DFT results

We ran r²SCAN on NiAl (CsCl prototype), Σ3 (112)[1-10] symmetric tilt grain boundary, Ti on Ni site (one solute atom per 0.80 nm²) (remark: not checked against measurements) and found that its segregation energy at the most stable site, relative to a substitutional site in bulk NiAl (negative = favorable segregation) is -0.67 eV.